{"formula": "Ca2Au2CoNiP4", "sg": "#21", "xc": "HISS", "remark": "doubtful: the cell isn't fully relaxed", "calculated E_gap [eV]": 0.00}
{"formula": "Cd2SiO4 (cadmium orthosilicate)", "sg": "#122", "xc": "DFT (PBEsol)", "formation energy from the elements [eV atom⁻¹]": -1.86}